1. non-polar orthorhombic (Pbcn) Hf0.5Zr0.5O2 with La on 6.25% of the cation sites and H on 3.12% of the anion sites, stress-free, one quasi-random Hf15Zr15La2O62H2 cell: r2SCAN+rVV10 mean q_B(La) 2.15 e, mean q_B(Hf) 2.73 e, mean q_B(Zr) 2.69 e, mean q_B(O) -1.36 e, mean q_B(H) -0.63 e
2. lanthanum-doped ZrO2 in the polar Pca2_1 phase, La on 6.25% of cation sites with compensating V_O on 1.56% of O sites, Zr30La2O63 SQS supercell, one configuration, matched to the polar phase's (001) plane at +1% biaxial strain, own lowest-energy orientation: r2SCAN+rVV10 mean q_B(La) 2.14 e, mean q_B(Zr) 2.68 e, mean q_B(O) -1.35 e
3. lanthanum-doped HfO2 in the polar Pca2_1 phase, La on 6.25% of cation sites with compensating V_O on 1.56% of O sites, Hf30La2O63 SQS supercell, one configuration, matched to the polar phase's (001) plane at 0% biaxial strain, own lowest-energy orientation: r2SCAN+rVV10 mean q_B(La) 2.14 e, mean q_B(Hf) 2.73 e, mean q_B(O) -1.36 e
4. La/Nb co-doped orthorhombic Pbcn HfO2 with 6.25% La and 6.25% Nb on the cation sites, Hf28La2Nb2O64 SQS supercell, one configuration, matched to the polar phase's (001) plane at -2% biaxial strain, own lowest-energy orientation: r2SCAN+rVV10 mean q_B(La) 2.17 e, mean q_B(Hf) 2.73 e, mean q_B(Nb) 2.88 e, mean q_B(O) -1.35 e
5. ZrO2 in the antipolar Pbca structure, dual-substituted on the cation sublattice with 6.25% La and 3.12% W, 0 GPa, Zr29La2WO64 quasirandom supercell, single configuration: r2SCAN+rVV10 mean q_B(La) 2.15 e, mean q_B(Zr) 2.69 e, mean q_B(W) 3.14 e, mean q_B(O) -1.33 e
6. Hf0.5Zr0.5O2 in the antipolar Pbca structure, dual-substituted on the cation sublattice with 3.12% La and 3.12% P, 0 GPa, Hf15Zr15LaPO64 quasirandom supercell, single configuration: r2SCAN+rVV10 mean q_B(La) 2.15 e, mean q_B(Hf) 2.73 e, mean q_B(Zr) 2.69 e, mean q_B(P) 3.83 e, mean q_B(O) -1.36 e
7. monoclinic P21/c HfO2 co-doped with La (3.12%) and P (3.12%) on the cation sublattice, 0 GPa, Hf30LaPO64 quasirandom supercell, single configuration: r2SCAN+rVV10 mean q_B(La) 2.14 e, mean q_B(Hf) 2.72 e, mean q_B(P) 3.86 e, mean q_B(O) -1.37 e